With r2SCAN + Boltzmann transport with a constant mean free path, we obtain for C15 LuRh2 (r2SCAN structure) (remark: this method missed its lab check; the bands' parts of the mean Hall coefficient nearly cancel, so unequal scattering could change even its sign) a single-band carrier concentration at 295 K from the absolute value of the mean R_H of 3.72 ×10²² cm⁻³ and a μ_H/λ at 295 K (mean free path λ in nm) of 1.10 cm²/Vs.
With RPBE, we obtain for the migration of a lattice Pt atom into a neighboring V_Pt site in platinum silicide (Pnma) (2.87 Å jump with fractional vector -0.5, 0, 0.12) (remark: not checked against measurements; the crystal distorts easily, so it may depend on the cell) a migration energy E_m of 1.99 eV.
With hybrid DFT (HSE06), we obtain for interstitial O in a heterostructure of amorphous HfO2 between Ti3AlC(001) electrodes (1.8 Å from the electrode's outer plane at interface 2, 7.2×10¹³ per cm²) (remark: one site in one model; run without spin; only its sign was checked against measurements) a ΔΦ_e, positive for increasing effective work function of 0.10 eV.
Calculations on gaseous C6F12O (name: perfluoro(2-methyl-3-pentanone)) with binary-encounter-Bethe (BEB) theory on Hartree-Fock orbitals with an ωB97M-V threshold (remark: not checked against measurements) yield an electron energy at which the ionization cross section peaks of 126 eV.